HSE06 run on α-aluminium oxide in #167, Ga-for-Al substitution complexed with the O vacancy, charge -1, spin 1/2, about C1 symmetry, nucleus: O with 4 Al at 1.85 to 2.01 Å, 2.95 Å from the atom with the most spin finished: ¹⁷O A_iso = -37.8 MHz, anisotropic part b of the ¹⁷O hyperfine interaction (A∥ = a_iso + 2b) = -3.89 MHz, e²qQ/h for ¹⁷O = 2.44 MHz, asymmetry parameter η = 0.60, Voronoi atomic spin population ρ = 0.033 electrons, PAW-sphere s spin population of the atom = 0.004 electrons
r2SCAN+rVV10 run on an α-In2Se3-type monolayer of GaInSe3 (Se-Ga-Se-In-Se from the bottom), the polar form is the one with its fourfold metal below, uniform polarization reversal at fixed lattice, starting with the fourfold metal below and sixfold above, s is the path length over all atoms (remark: not checked against measurements) finished: Δz of the middle anion above the metals' average at s = 4.48 Å = -0.47 Å
r²SCAN run on hexagonal tantalum(III) nitride (TaN) in #189, Re diffusing by the vacancy mechanism, substitutional on the Ta site, paired with V_Ta finished: Bader atomic charge of rhenium in the transition-state configuration = 0.21 e, magnetic moment of Re at the transition state = 0 μ_B, relaxation volume at the saddle point = -1.7 Å3, shortest Re–N separation in the transition-state geometry = 1.98 Å, shortest Re–Ta separation in the transition-state geometry = 2.54 Å
harmonic transition-state theory on optB88-vdW//rev-vdW-DF2 run on reaction Hf(CpH)(NH2)Cl2* → Hf(CpH)(NH2)Cl* + Cl* on Hf/N-terminated HfN(100) (remark: the same calculation in rev-vdW-DF2 missed its lab check on barriers) finished: log10 of the forward rate constant in s⁻¹ at 200 °C = 10.1, log10 of the forward rate constant in s⁻¹ at 300 °C = 10.6, log10 of the forward rate constant in s⁻¹ at 400 °C = 10.9, log10 of the reverse reaction rate per site in s⁻¹ at unit coverages and 300 °C = 9.5
RPBE ΔSCF on r2SCAN+rVV10 geometries run on bare NiAl(110), Pt atom (in a molecule with no bond to the surface; bonded to 8 C) of intact adsorbed Pt(MeCp)Me3, coverage 1.08 per nm² (remark: not checked against measurements; a charge-transfer final state, so the main line may lie higher; less sure for a transition metal in a compound) finished: core-level Pt 4f7/2 binding-energy shift (relative to Pt bonded to 8 C in gaseous Pt(MeCp)Me3, after adding the adsorbate-free surface's work function) = -0.78 eV
PBEsol on r2SCAN geometries run on hexagonal molybdenum monophosphide (MoP) in #187, Si diffusing by the vacancy mechanism, substitutional on the P site, paired with V_P (remark: the same calculation in r2SCAN missed its lab check) finished: activation energy for diffusion with a frozen-in vacancy concentration = 1.94 eV
rev-vdW-DF2//r2SCAN+rVV10 run on (010) surface of fluorinated β-Ga2O3, 11.6 F atoms/nm², reaction Ga(NH2)2* + F* + NH3(g) → Ga(NH2)3* + HF(g) at a top Ga atom (originally bonded to 3 F and 2 O), 1.37 nm² surface cell (remark: not checked against measurements; a state may be metastable; the surface is metastable, as it has a lower form) finished: ligand-uptake reaction energy = 0.48 eV
DD-r2SCAN run on bixbyite indium sesquioxide in #206, Se-for-O substitution, total magnetic moment 0 μB for q = +6 and 1 μB for q = +5 (remark: it has rearranged away from the named sites; one charge is never the lowest (negative U); an unsure charge correction; one vibration describes it poorly; such values missed their lab check) finished: electron–phonon coupling strength (Huang–Rhys factor) in charge state +6, from the geometry of charge state +5 = 46, ħω_eff, charge state q = +6, along the +6/+5 configuration coordinate = 56 meV, ħω_eff, charge state q = +5, along the +6/+5 configuration coordinate = 31 meV
r2SCAN+rVV10 on r2SCAN geometries run on cubic metallic rhodium (Rh) in #225, cleavage through a sheet of Y on Rh sites in the (111) plane, yttrium sheet concentration 4.0/nm², equivalent to 1 in every 4 primitive planar cells, neutral supercell, split at an interlayer distance of 2.19 Å (remark: the same calculation in r2SCAN missed its lab check; r2SCAN probably overstates the clean faces' magnetism) finished: segregation energy per Y atom from the bulk to the relaxed fracture surface (negative for an embrittler) = -1.46 eV, relative change in relaxed work of separation with respect to the pure crystal = -17.6 %
PBEsol on HSE06 geometries run on anatase (titanium(IV) oxide), Al-for-Ti substitution complexed with an Y-for-Ti substitution, charge -1, spin 1/2, about Cs symmetry, nucleus: Al with 6 O at 1.85 to 2.03 Å, part of the defect, 2.03 Å from the atom with the most spin (remark: this charge is never the stable one) finished: e²qQ/h of ²⁷Al = -4.59 MHz, Voronoi atomic spin population ρ = -0.006 electrons
r²SCAN run on cubic MgZn7Se8 in #216, Li-for-Mg substitution, chemically ordered alloy finished: Q_Bader(Li), q = -1 = 0.87 e
rev-vdW-DF2 run on hydroxylated α-cristobalite SiO2(101) (single silanols, 4.9 OH/nm²), band of the antisymmetric C-H stretch of CH3 bonded to C (6 modes per cell) at the reacting site after the step O-H* + Hf(OEt)4 → O-Hf(OEt)3* + EtOH, cell area 1.6 nm² (remark: not checked against measurements; the product may have lower forms) finished: surface-normal component of the infrared intensity per cell = 38 km/mol
r2SCAN+rVV10 run on a-HfO2 (6.7 OH/nm²), surface O atom (bonded to 2 Hf, and to Si of the adsorbate; 1.3 Å below the adsorbate-free surface's top heavy atom) beside intact adsorbed SiMe2Cl2, adsorbed at an areal density of 0.84/nm² (remark: one small patch, and a learned potential made the glass; at best metastable, as a reacted form is lower; a bond of the surface opens) finished: minimum O–Hf bond length = 2.13 Å, maximum bond distance r_max(O–Hf) = 2.22 Å, oxygen–silicon bond distance to the adsorbate = 1.66 Å
HSE06-D3(BJ)//r2SCAN+rVV10 run on β-Si3N4(0001) surface with 6.0 NH2 and 6.0 NH groups per nm², etch step (*N)2SiF2 + HCl(g) → (*N)SiClF2 + *NH (HCl breaking the Si-N back bond; once the site has reacted with 1 HF; the site also has a dative bond to *NH2), 1.50 nm² surface cell (remark: not checked against measurements; other bonds change too) finished: reaction energy from the separated reactants to the product, at the best site found = -0.97 eV
r2SCAN+rVV10 run on H-covered Ge(001)-2×1, reaction SnCl2(g) + H* → SnHCl2* (insertion in a surface bond) at a surface Sn atom next to Ge, 2.56 nm² cell finished: ZPE(TS) − ZPE(adsorbed state) = -0.03 eV, difference in zero-point energy between the transition state and the separated reactants = -0.01 eV, ZPE contribution to the adsorption energy of the precursor state before reaction = 0.02 eV, change in the product's energy relative to the separated reactants on including ZPE = 0.03 eV
r2SCAN+rVV10//rev-vdW-DF2 run on surface reaction HCHO_ads → HCO_ads + H_ads on Mo(110) with 10.7 × 10¹⁴ cm⁻² of preadsorbed O, surface cell area 1.12 nm² (remark: not checked against measurements; the layer rearranges into a lower form than its reference; the layer has a lower arrangement that the search missed) finished: reaction energy for separately adsorbed reactants and products = -0.22 eV